AuAsTe (Cm) by HSE06 hybrid DFT → calculated E_gap 0.0 eV
InSbO4 (P21/c) by HSE06 hybrid DFT → calculated E_gap 2.7 eV
C18H10ClN3O3 (P-1) by HSE06 hybrid DFT → calculated E_gap 3.6 eV
C12H10CoN4O6V2 (P-1) by HSE06 hybrid DFT → calculated E_gap 3.1 eV
HoLiSn (P6_3mc) by r2SCAN meta-GGA (remark: 4f levels left out) → calculated E_gap 0.0 eV
Ga2OsO6 (P42/mnm) by HSE06 hybrid DFT → calculated E_gap 1.0 eV
F12Fe4Zn (C2/m) by r2SCAN+U → calculated E_gap 1.0 eV
ordered Ga0.2Al0.8 (I4/mmm) by r2SCAN meta-GGA → calculated E_gap 0.0 eV
MgMn2Se3 (Immm) by HSE06 hybrid DFT → calculated E_gap 2.4 eV
VO2F (vanadium dioxyfluoride) (P1) by HSE06 hybrid DFT → calculated E_gap 3.1 eV
ScSI (Pmmn) by r2SCAN+rVV10 → calculated E_gap 2.0 eV
AgAu3Cu2 (P4/mmm) by HSE06 hybrid DFT → calculated E_gap 0.0 eV